First-principles data

At the r²SCAN+rVV10 level, P4/nmm TaMoN(001) on P42/nmc ZrO2(001) (remark: this method failed a lab check: work of separation) shows a work of separation of 2.44 J/m².